{"compound": "PhSH adsorbed on amorphous SiO2 with 4.1 OH per nm²", "system": "coverage 0.69 per nm², intact", "method": "r2SCAN+rVV10", "remark": "this method missed its lab check; one small patch, and a learned potential made the glass; the surface is metastable, as it has a lower form", "E_slab+ads − E_slab − E_ads,free [eV]": -0.94}
{"compound": "SiH2(NHtBu)2 adsorbed on bare NiSi(010), in the setting Pnma, whose b is the shortest axis", "system": "associative (non-dissociative) adsorption at 0.44 nm⁻²", "method": "r2SCAN+rVV10", "remark": "not checked against measurements; the thin slab distorts; the surface is metastable, as it has a lower form", "E_slab+ads − E_slab − E_ads,free [eV]": -2.40}